{"formula": "Cd2AlGaBi2Te2", "sg": "Pm, monoclinic", "xc": "BEEF-vdW", "remark": "doubtful: it includes the strain energy of another functional's geometry", "ΔE_mix vs. R3m CdGaBiTe and R3m CdAlBiTe [meV/atom]": 0.635}